Computed values

compound & space group & theory & remark & result \\
\hline
InSn3 & I4/mmm & DFT (PBE) & - & energy of formation 0.0 eV/atom \\
rhombohedral CrTe$_{3}$V & R-3, No. 148 & DFT (PBE) & doubtful: the cell and its end members may not have kept one structure & energy of mixing from V2Te3 and Cr2Te3 in the R-3 structure 21.52 meV/atom \\